Computed values

Formula & Symmetry & System & Functional & Remark & Result \\
\hline
PtSiSb & Pbca & interstitial H & a hydrogen-like model (on r2SCAN+rVV10's band mass) & a hydrogen-like estimate & defect's deepest level, from the nearer band edge 0.01 eV; defect's donor level, below the conduction-band bottom 0.01 eV \\
Ca2HfO4 & No. 55 & V_O defect & r2SCAN, against HSE06's band edges & - & defect's deepest level, from the nearer band edge 2.31 eV \\
MgSiO3 (magnesium metasilicate) & No. 60 & V_Mg defect & r2SCAN, against HSE06's band edges & - & defect's deepest level, from the nearer band edge 2.90 eV \\
ordered Sr0.75Ca0.25O & No. 221 & Ca_i defect & r2SCAN, against HSE06's band edges & - & defect's deepest level, from the nearer band edge 0.81 eV \\
ordered Hf0.25Zr0.75O2 & No. 121 & Al_i defect & r2SCAN, against HSE06's band edges & - & defect's deepest level, from the nearer band edge 0.71 eV \\
weberite-type La3TaO7 & - & Be_i defect & r2SCAN, against HSE06's band edges & - & defect's deepest level, from the nearer band edge 0.71 eV \\
alumotantite (aluminum tantalate) & - & Ru_i defect & r2SCAN, against HSE06's band edges & - & defect's deepest level, from the nearer band edge 1.71 eV \\
wurtzite InAs & P63mc & Mg on In's site & a hydrogen-like model (on r2SCAN's band mass) & a hydrogen-like estimate & defect's deepest level, from the nearer band edge 0.04 eV; Mg's acceptor level above the valence-band top 0.04 eV \\
Ag2HgGeTe2S2 & C2 & Sb on Te's site & r2SCAN+rVV10, against HSE06's band edges & - & defect's deepest level, from the nearer band edge 0.22 eV; defect's acceptor level, above the valence-band top 0.64 eV; defect's classical barrier to capture 0.29 eV; peak energy of the acceptor's emission 0.46 eV \\